Calculated properties

monoclinic HfO2, interstitial Mo atom (Mo(i)), charge +3, spin 1/2, about C1 symmetry, nucleus: Hf with 7 O at 2.06 to 2.21 Å, 2.89 Å from the atom with the most spin by DFT-HSE06 (remark: hardly checked against measurements for such a metal; the isotropic part lacks core polarization) -> principal component of A(¹⁷⁷Hf) with the smallest absolute value -3.84 MHz, principal component of A(¹⁷⁷Hf) with the second-largest magnitude -9.21 MHz, hafnium-177 hyperfine interaction tensor eigenvalue farthest from zero -10.8 MHz
HfZrO4 in #7, pair made of an O-site vacancy and an O-site vacancy (V(O)–V(O)), polar orthorhombic phase, Hf and Zr in alternate (001) planes, charge -1, spin 1/2, on the O site with 2 Hf and 2 Zr at a mean 2.19 Å and the O site with 2 Hf and 2 Zr at a mean 2.19 Å, about C1 symmetry, nucleus: Hf with 7 O at 2.04 to 2.26 Å, 3.5 Å from the atom with the most spin by DFT-HSE06 (remark: hardly checked against measurements for such a metal; this charge is never the stable one; the isotropic part lacks core polarization) -> principal component of A(¹⁷⁷Hf) with the smallest absolute value 10.3 MHz, principal component of A(¹⁷⁷Hf) with the second-largest magnitude 11.3 MHz, hafnium-177 hyperfine interaction tensor eigenvalue farthest from zero 12.0 MHz
zircon-type HfSiO4, P atom occupying a Si lattice site (P(Si)), charge 0, spin 1/2, about C2 symmetry, nucleus: Hf with 8 O at 2.11 to 2.30 Å, 3.01 Å from the atom with the most spin, mean of 2 alike by DFT-HSE06 (remark: this charge is never the stable one; the isotropic part lacks core polarization) -> principal component of A(¹⁷⁷Hf) with the smallest absolute value -2.57 MHz, principal component of A(¹⁷⁷Hf) with the second-largest magnitude -3.85 MHz, hafnium-177 hyperfine interaction tensor eigenvalue farthest from zero -4.01 MHz